{"formula": "N1 Na1 O1 Si1", "sg": "Pca2₁", "xc": "r2SCAN+SOC", "spin-splitting energy ΔE (VB) [meV]": 0.00, "conduction-electron spin splitting [meV]": 0.00}
{"formula": "C₂₂H₁₅Cl₂O₆P", "sg": "P1", "xc": "r2SCAN+SOC", "spin-splitting energy ΔE (VB) [meV]": 1, "conduction-electron spin splitting [meV]": 1}
{"formula": "P1 S3 Te1", "sg": "P2₁/c", "xc": "r2SCAN+SOC", "spin-splitting energy ΔE (VB) [meV]": 0.00, "valence-band spin-splitting constant [eV Å]": 0.00, "conduction-electron spin splitting [meV]": 0.00, "conduction-band spin-splitting constant α [eV Å]": 0.00}
{"formula": "In2GeTe", "sg": "I-42d", "xc": "r2SCAN+SOC", "spin-splitting energy ΔE (VB) [meV]": 4, "valence-band spin-splitting constant [eV Å]": 0.95, "conduction-electron spin splitting [meV]": 3, "conduction-band spin-splitting constant α [eV Å]": 0.95}
{"formula": "K2 O6 Po1 Te1", "sg": "Fm-3m", "xc": "r2SCAN+SOC", "spin-splitting energy ΔE (VB) [meV]": 0.00, "valence-band spin-splitting constant [eV Å]": 0.00, "conduction-electron spin splitting [meV]": 0.00, "conduction-band spin-splitting constant α [eV Å]": 0.00}
{"formula": "Ba2 Cl7 Sc1", "sg": "P2₁/c", "xc": "r2SCAN+SOC", "spin-splitting energy ΔE (VB) [meV]": 0.00, "valence-band spin-splitting constant [eV Å]": 0.00, "conduction-electron spin splitting [meV]": 0.00, "conduction-band spin-splitting constant α [eV Å]": 0.00}
{"formula": "Cd1 Cl2 Hg1", "sg": "R-3m", "xc": "r2SCAN+SOC", "spin-splitting energy ΔE (VB) [meV]": 0.00, "valence-band spin-splitting constant [eV Å]": 0.00, "conduction-electron spin splitting [meV]": 0.00, "conduction-band spin-splitting constant α [eV Å]": 0.00}
{"formula": "BaCl2·H2O", "sg": "Pnma", "xc": "r2SCAN+SOC", "spin-splitting energy ΔE (VB) [meV]": 0.00, "valence-band spin-splitting constant [eV Å]": 0.00, "conduction-electron spin splitting [meV]": 0.00, "conduction-band spin-splitting constant α [eV Å]": 0.00}
{"formula": "Cs4 Ge2 O7 Pd1", "sg": "P-1", "xc": "r2SCAN+SOC", "spin-splitting energy ΔE (VB) [meV]": 0.00, "valence-band spin-splitting constant [eV Å]": 0.00, "conduction-electron spin splitting [meV]": 0.00, "conduction-band spin-splitting constant α [eV Å]": 0.00}
{"formula": "C13H23BrO", "sg": "P21", "xc": "r2SCAN+SOC", "spin-splitting energy ΔE (VB) [meV]": 1, "conduction-electron spin splitting [meV]": 0.00}
{"formula": "BaBr2·2H2O", "sg": "C2/c", "xc": "r2SCAN+SOC", "spin-splitting energy ΔE (VB) [meV]": 0.00, "valence-band spin-splitting constant [eV Å]": 0.00, "conduction-electron spin splitting [meV]": 0.00, "conduction-band spin-splitting constant α [eV Å]": 0.00}
{"formula": "Fr2KLaF6", "sg": "Fm-3m", "xc": "r2SCAN+SOC", "spin-splitting energy ΔE (VB) [meV]": 0.00, "valence-band spin-splitting constant [eV Å]": 0.00, "conduction-electron spin splitting [meV]": 0.00, "conduction-band spin-splitting constant α [eV Å]": 0.00}